First-principles data

tetragonal perovskite KNbO3, kelvin: 425
functional: dynamics in feram
Curie temperature from feram simulations: 545 K
polarization at 425 K (feram): 41.2 μC/cm²

rhombohedral CsGeCl3 (R3m, No. 160), kelvin: 350
functional: dynamics in feram
Curie temperature from feram simulations: 539 K
polarization at 350 K (feram): 29.7 μC/cm²